Simulation summary

* hydroxylated (001) face of anatase-phase TiO2 bearing 4.7 terminal OH groups per square nanometer, surface Ti atom (bonded to 5 O, and to O of the adsorbate; 1.5 Å below the adsorbate-free surface's top heavy atom) beside the adsorbed product of the step O-Ti(OEt)3* + H2O → O-Ti(OH)(OEt)2* + EtOH (earlier: Ti(OEt)4 monomer binds at O-H and loses OEt as EtOH), surface coverage 0.78 nm⁻²: r²SCAN ΔSCF on r²SCAN+rVV10 geometries (remark: its lab check passed, but had no case like this; the real surface's full reconstruction is left out; the product may have lower forms; less sure for a transition metal in a compound) titanium 2p3/2 core-electron binding energy shift (ΔCEBE) from the same level in the substrate -0.14 eV, initial-state part of BE(Ti 2p3/2) − BE(substrate Ti 2p3/2) -0.21 eV, core-hole screening contribution to the Ti 2p3/2 BE shift relative to the substrate signal 0.07 eV